DFT results

With PET-MAD-S 1.6 (machine-learned potential), we obtain for Ag2Ir5 in #139 a lowest optical phonon at the zone centre (negative if imaginary) of 57.70 cm⁻¹. With HISS, we obtain for CaPdAl6 in P4/mmm (-0.8% biaxial strain in the (001) plane) a lowest optical phonon at the zone centre (negative if imaginary) of 111.9 cm⁻¹. With PBEsol, we obtain for LaInF6 in #225 a lowest optical phonon at the zone centre (negative if imaginary) of 20.98 cm⁻¹, a mean electronic relative permittivity of 2.077, a long-wavelength refractive index (mean over directions) of 1.441 and a birefringence (extraordinary less ordinary index) of 0.000. Calculations on CaMgBiH in #129 with PBEsol yield a lowest optical phonon at the zone centre (negative if imaginary) of 64.50 cm⁻¹. With PBEsol, we obtain for ordered Hf0.5Ti1.5SiC3 in #156 a lowest optical phonon at the zone centre (negative if imaginary) of 29.70 cm⁻¹. With PBEsol, we obtain for Cd4STe3 in C2/m a lowest optical phonon at the zone centre (negative if imaginary) of 25.19 cm⁻¹. Calculations on Rb2K3AuO2Te in #25 with PBEsol yield a lowest optical phonon at the zone centre (negative if imaginary) of 49.60 cm⁻¹, a mean electronic relative permittivity of 3.449 and a long-wavelength refractive index (mean over directions) of 1.857. With r2SCAN+D4, we obtain for CsLiSO4 in F-43m (on the lattice of CsLiSeO4) a lowest optical phonon at the zone centre (negative if imaginary) of 64.28 cm⁻¹, a mean electronic relative permittivity of 2.153, a long-wavelength refractive index (mean over directions) of 1.467 and a birefringence (extraordinary less ordinary index) of 0.000.